| crystal | space group | case | theory | remark | result |
|---|---|---|---|---|---|
| alpha-quartz GeO₂ | P3₁21 | F(O), charge state +1 | r2SCAN | such values missed their lab check | Ge 2p binding energy shift from the defect-free crystal in the initial-state approximation, for one atom 1.9 Å from the defect centre (lower value of 2 site types at this distance) 1.54 eV; Ge 2p BE(defective) − BE(pristine), initial state only, single atom, higher-valued of 2 kinds of site at 1.9 Å from the defect centre 1.60 eV; initial-state O 1s core-level shift ΔEB with respect to the perfect crystal for the atom at 2.7 Å from the defect centre 1.08 eV; initial-state O 1s core-level binding energy shift relative to the pristine crystal, averaged over 3 atoms at 2.8 Å from the defect center (lower value of 2 inequivalent site types at that distance) 1.07 eV; O 1s BE(defective) − BE(pristine), initial state only, single atom, higher-valued of 2 kinds of site at 2.8 Å from the defect centre 1.15 eV; initial-state O 1s core-level shift ΔEB with respect to the perfect crystal for the atom at 2.9 Å from the defect centre 0.99 eV |
| Sc3P2 | Pnma | r2SCAN structure, axes b < a < c | LAK | - | ballistic-limit conductance per cross-sectional area, current crossing the (001) plane 0.158 ×10¹⁵ S/m²; ballistic-limit conductance per cross-sectional area, current crossing the (100) plane 0.157 ×10¹⁵ S/m²; ballistic-limit conductance per cross-sectional area, current crossing the (010) plane 0.361 ×10¹⁵ S/m²; ballistic-limit conductance per cross-sectional area, current crossing the (110) plane 0.328 ×10¹⁵ S/m²; ballistic-limit conductance per cross-sectional area, current crossing the (101) plane 0.165 ×10¹⁵ S/m²; ballistic-limit conductance per cross-sectional area, current crossing the (011) plane 0.353 ×10¹⁵ S/m² |
| Pca2₁ HfO₂ with 12.5% Er on cation sites, compensated by vacancies on 3.12% of O sites | - | zero stress, single Hf₂₈Er₄O₆₂ SQS, homogeneous polarization switching via Pbcm, O ions crossing the cation planes | r2SCAN+rVV10 | not checked against measurements | ferroelectric switching barrier 182.1 meV per formula unit; energy offset of the reversed-polarization state from the starting state, without dopant migration 21.3 meV per formula unit; switched charge density along c divided by two (Ps) 69.8 μC/cm2 |
| dissociative electron attachment to gas-phase SnH₂(OH)₂ producing SnH₂(OH)⁻ and OH | - | - | r2SCAN-D4//ωB97X-D3(BJ) | not checked against measurements | thermochemical threshold at 0 K 1.80 eV |